Q: What does HSE06 give for the gallium-boron pair (GaMg–BMg) in periclase (MgO) (charge +1, spin 1/2, about Cs symmetry, nucleus: O with 5 Mg at 1.97 to 2.05 Å, 2.76 Å from the atom with the most spin) (remark: this charge is never the stable one)?
A: The principal ¹⁷O hyperfine value (smallest in size) is -36.6 MHz, the principal ¹⁷O hyperfine value (middle in size) is -36.6 MHz, the principal ¹⁷O hyperfine value (largest in size) is -50.3 MHz and the core-polarization part of the isotropic ¹⁷O hyperfine coupling is 2.88 MHz.

Q: What does r2SCAN-D4//ωB97X-D3(BJ) give for the gas-phase ligand substitution of MoBr$_{4}$ with SiH$_{3}$N(CH$_{3}$)$_{2}$, giving Mo(N(CH$_{3}$)$_{2}$)Br$_{3}$ and releasing SiH$_{3}$Br (remark: not checked against measurements; a lower saddle may exist)?
A: The activation enthalpy at 298 K (from separated reactants, triplet path) is 8.5 kJ/mol.

Q: What does transition-state theory on rev-vdW-DF2//r2SCAN+rVV10 give for the ligand transfer F* + Al(C2H5)3 → C2H5* + AlF(C2H5)2, which hands C2H5 to a top La atom (originally bonded to 9 F) on (0001) facet of LaF$_{3}$ (surface area of 1.33 nm² per cell) (remark: r2SCAN+rVV10 missed its lab check on barriers; a higher saddle may lie on the way; a lower path may exist; the products lie above the transition state)?
A: The log10 of the rate constant of crossing the barrier in s⁻¹ (from the adsorbed state, 150 °C) is -5.7, the log10 of the rate constant of crossing the barrier in s⁻¹ (from the adsorbed state, 250 °C) is -2.2 and the log10 of the rate constant of crossing the barrier in s⁻¹ (from the adsorbed state, 350 °C) is 0.1.

Task: estimate the r2SCAN + Landauer transport result for Ni at the Σ9 (221)[1-10] symmetric tilt grain boundary in fcc Rh (substituting for Rh, 4.62 solute atoms per nm²) (remark: this method missed its lab check on pure metals' clean boundaries; what a magnetic solute adds depends strongly on the functional; the functionals differ on the solute's moment; may not be converged).
Answer: specific resistance of one spin channel alone (spin up) 1.10 fΩ m² and specific resistance of one spin channel alone (spin down) 0.901 fΩ m²